Calculated properties

When Nb₉Pd₂₅Au₂ [Cm, #8] (pair in the close arrangement) is calculated with r²SCAN, the closest separation of the Au atom pair is 2.845 Å.
When Mg7AuC12 [P1] (middle pair) is calculated with r²SCAN, the closest separation of the Au atom pair is 5.368 Å.
When Ca3Mg3Pd5AuGa6 [C2/m] (close pair) is calculated with r²SCAN, the closest separation of the Au atom pair is 3.870 Å.
We ran r²SCAN on Ca4Mg2Pd5AuAs8 [P-42m] (far pair) and found that its closest separation of the Au atom pair is 6.053 Å.
When Mg₄Pd₉AuP₄ [Cm, #8] (pair in the close arrangement) is calculated with r²SCAN, the closest separation of the Au atom pair is 2.830 Å.